Simulation summary

| compound | symmetry | system | theory | result |
|---|---|---|---|---|
| In5CN4 | I4/m | - | PET-OMAD-S (machine-learned potential) | elastic constant C44 101.6 GPa; Poisson's ratio (Hill average) 0.271; longitudinal speed of sound in a polycrystal 5.808 km/s; transverse speed of sound in a polycrystal 3.256 km/s; elastic Debye temperature 461.1 K |
| monoclinic Sc5GeSeS4 | C2/m, monoclinic | +3.6% biaxial strain in the (010) plane | r2SCAN | longest distance from Se to its first shell of neighbours 2.771 Å; strain normal to the (010) plane -1.088 % |